Simulation summary

r²SCAN gives BiNi4O8 in No. 166 a volumetric mass density of 5.99 g/cc and a cohesive energy of 4.37 eV per atom. r2SCAN+rVV10 predicts that Be3Bi2P4 in No. 3 has a volumetric mass density of 5.15 g/cc, a decomposition energy (negative if stable) of 102 meV/atom, a cohesive energy of 3.63 eV per atom and a DOS at the Fermi level of 0.05 per eV per atom. r²SCAN predicts that BiFe2O in No. 141 has a bulk elastic modulus of 85 GPa. r²SCAN predicts that AuCoCu2GeRe in No. 156 has a formation energy from the elements of 0.3 eV per atom. r2SCAN+rVV10 gives RhS4V in No. 76 a formation energy from the elements of -0.8 eV per atom. r²SCAN gives InIrO in No. 2 a formation energy from the elements of -1.0 eV per atom. HSE gives Al4As4SeZn in No. 160 a computed E_gap of 2.1 eV. r²SCAN gives C2N3Ti8 in No. 12 an elastic shear modulus of 111 GPa and a Young's modulus of 278 GPa.